HSE06+D3(BJ) gives Hf4S5Te3 (Pm) (-0.8% uniaxial strain along [100]) an energy difference ΔE with respect to the unstrained lattice of 0.576 meV per atom and an axial stress under uniaxial loading (tensile positive) of -0.933 GPa.
MACE-MPA-0 (machine-learned potential) predicts that Pb4CdS3Se2 (I4mm) (+2.25% biaxial strain in the (110) plane, other dimensions held) has an energy difference ΔE with respect to the unstrained lattice of 8.806 meV per atom and a direction-averaged in-plane stress σip (positive for tension) of 2.030 GPa.
PET-OMat-S (machine-learned potential) predicts that orthorhombic Cu2HgZrSe2Te2 (Fmm2) (+1% (100) biaxial strain) has an energy difference ΔE with respect to the unstrained lattice of 1.209 meV per atom and a direction-averaged in-plane stress σip (positive for tension) of 0.710 GPa.
PET-OMAD-S (machine-learned potential) gives orthorhombic Ta2O5 (ditantalum pentoxide) (Pmmn) (-1.5% uniaxial deformation along [010]) (remark: doubtful) an energy difference ΔE with respect to the unstrained lattice of 2.458 meV per atom and an axial stress under uniaxial loading (tensile positive) of -3.686 GPa.
r²SCAN predicts that hexagonal ZnMoN2 (P63/mmc) (-0.75% (10-10) biaxial strain) has an energy difference ΔE with respect to the unstrained lattice of 1.911 meV per atom and a direction-averaged in-plane stress σip (positive for tension) of -4.228 GPa.
r²SCAN+D3(BJ) predicts that rhombohedral TiAs2S6 (R3) (+1.5% biaxial strain parallel to (0001), zero out-of-plane strain) has an energy difference ΔE with respect to the unstrained lattice of 2.798 meV per atom and a direction-averaged in-plane stress σip (positive for tension) of 1.245 GPa.
LAK predicts that 3C-SiC (F-43m) (+2.25% shear strain between [110] and [001]) has an energy difference ΔE with respect to the unstrained lattice of 4.125 meV per atom and a shear stress τ of 5.996 GPa.
PET-OMat-S (machine-learned potential) predicts that cubic NbMnRuIr (F-43m) (+1% biaxial strain parallel to (111), zero out-of-plane strain) has an energy difference ΔE with respect to the unstrained lattice of 5.239 meV per atom and a direction-averaged in-plane stress σip (positive for tension) of 5.360 GPa.